DFT results

formula; case; theory; remark; result
N_Si–H near the SiO2-on-Si(001) interface, model 2; within non-crystalline SiO2, 0.8 Å from interface no. 1; TASK; "one site in one model; a metastable level in HSE06; includes a wider rearrangement of the stack; the same calculation in HSE06 missed its lab check"; transition level above valence band of Si (-1/-2) 0.92 eV
Si vacancy with added H near the interface of HfO2/SiO2 on Si(001); distance from interface 1 3.0 Å, within Si, upper (001) face adjoining SiO2; DFT (r2SCAN); "one site in one model; the same calculation in HSE06 missed its lab check"; "transition level above valence band of Si (+1/0) 0.02 eV; transition level above valence band of Si (0/-1) 0.53 eV"